Simulation summary

crystal & space group & case & functional & E(ε) − E(0) [meV per atom] & mean biaxial stress (tension positive) [GPa] \\
\hline
A7 Sb & - & ε_biax = +1.5% in the (11-20) plane & PET-MAD-S 1.6 (machine-learned potential) & 2.676 & 0.925 \\
Ni4Sn3Si & Pm & -1.5% biaxial strain in the (010) plane & MACE-MPA-0 (machine-learned potential) & 1.292 & -0.929 \\